- orthorhombic CdMn2SSe2 (Imm2, #44), with the lattice vectors of CdZn2SSe2: r2SCAN highest spin moment of any atom 4.402 μB
- monoclinic Mo4ReS9Te (Cm, #8), biaxial ε_∥ = -1.6%, (001) plane: HSE03 highest spin moment of any atom 0.546 μB
- RbCr5S8 (C2/m), +1.5% biaxial strain in the (001) plane, other dimensions held: PBEsol highest spin moment of any atom 2.668 μB, E(ε) − E(0) 4.076 meV/atom, half-trace of the in-plane stress tensor (compression negative) 2.376 GPa
- rhombohedral ScCr2AlO6 (R3, #146): WC highest spin moment of any atom 2.735 μB